Compound  Space group  System  Method  Remark  Result
VMoNi12In2  No. 139  -  r2SCAN meta-GGA  -  calculated energy band gap 0.00 eV
Ti2NbAl9  No. 71  (001) face, thickness t = 5.7 Å  HSE06 hybrid DFT  -  calculated energy band gap 0.00 eV
FeCo2Ni2  No. 107  (110) face, thickness t = 5.2 Å  EAM (force field)  -  surface energy 1.90 J m⁻²
Zr5Ga3O  No. 193  Pb-on-Zr substitution (PbZr) (17-fold site), site fraction 1/20  r²SCAN+SOC  doubtful: it includes the strain energy of another functional's geometry  substitution energy E_sub 2.43 eV
Hf2NiAg3  P4mm  -  AM05  -  density of states within about 0.2 eV of the Fermi energy 0.472 states/eV per atom; largest local spin magnetic moment μ_spin 0.007 Bohr magnetons
MgZrAu6  No. 12  neutral missing Au atom (VAu) (next to 8 Au, 2 Mg and 2 Zr), supercell of 32 atoms  r²SCAN+SOC  -  density of states within about 0.4 eV of the Fermi energy 0.374 states/eV per atom
Co5NiGa6  Cmmm  (010) surface, 6.0 Å film  DFT (PBEsol)  -  average distance from each atom to its closest neighbor 2.424 Å; geometric slab thickness excluding atomic radii 4.348 Å; minimum interatomic distance 2.374 Å
ScPtGaAl  -  (110) film, about 12 Å thick (on the ordered crystal's own axes), with Ti for the outermost Sc  HSE06 hybrid DFT  -  calculated energy band gap 0.00 eV
HoOH  No. 216  N-on-O substitution (NO), with 25% nitrogen  TASK  doubtful  net spin magnetisation per cell 16.17 Bohr magnetons; largest local spin magnetic moment μ_spin 3.948 Bohr magnetons
ScAgTe2O8  No. 65  (010) face, thickness t = 10.7 Å  r2SCAN meta-GGA  doubtful: the gap is so narrow that the bands may be crossed or inverted  calculated direct band gap 0.093 eV
HfPtGe  No. 62  Si-on-Ge substitution (SiGe), site fraction 1/8  GAM  -  calculated highest occupied to lowest unoccupied eigenvalue gap 0.000 eV
LaTiPO  No. 129  Y-on-La substitution (YLa), site fraction 1/8  MS-PBEl  -  density of states within about 0.4 eV of the Fermi energy 0.442 states/eV per atom
TiNb3Mo5  No. 44  -  DFT (PBEsol)  -  mean atomic volume 16.0 Å^3/atom
1T-ZrS2  P-3m1  -  r²SCAN+D3(BJ)  -  mean atomic volume 22.7 Å^3/atom
Mg3BeC2  No. 224  -  DFT (PBEsol)  doubtful  directional harmonic mean hole mass ⟨1/mh*⟩⁻¹ 0.365 m0
ScAl2B3N6  Cm  O substituting for N (site 3 of 6), 8.33% O  rev-vdW-DF2  -  net spin magnetisation per cell 0.999 Bohr magnetons; largest local spin magnetic moment μ_spin 0.231 Bohr magnetons
Mg2LaSi2  No. 139  neutral missing Mg atom (VMg), 25-atom supercell, referenced to the pure elements  DFT-LDA  doubtful: it includes the strain energy of another functional's geometry  formation energy 1.66 eV
VMoO5  No. 85  Br-on-O substitution (Br(O)) (2-fold site), site fraction 1/20  DFT (PBEsol)  -  spin polarisation near the Fermi level 10.75 %; largest local spin magnetic moment μ_spin 0.806 Bohr magnetons
BaCo2Ga9  No. 191  -  r2SCAN meta-GGA  -  density of states within about 0.4 eV of the Fermi energy 0.191 states/eV per atom
Rb2LiTiCl6  No. 164  -  DFT (PBEsol)  -  formation energy from the elements -1.89 eV per atom
MnCuGa  -  (11-20)-cut slab, thickness ≈ 8 Å, Li substituted for the outermost Cu  DFT (PBEsol)  -  average distance from each atom to its closest neighbor 2.480 Å; separation of the outermost nuclei along the surface normal 7.122 Å; substituent–host NN distance in the slab 2.541 Å
CaMgY2O8  No. 8  -  r2SCAN meta-GGA  -  avg. distance from Ca to its 7 NNs 2.427 Å; avg. distance from Mg to its 7 NNs 2.293 Å
D019 Fe3Ge  -  Ru-on-Ge substitution (RuGe), site fraction 1/6  MACE-MPA-0 (machine-learned potential)  -  substitution energy E_sub 1.20 eV
In5AlAs6  No. 2  neutral In-on-Al antisite defect (InAl), 48-atom supercell, referenced to the pure elements  PET-OMAD-S (machine-learned potential)  -  formation energy 0.23 eV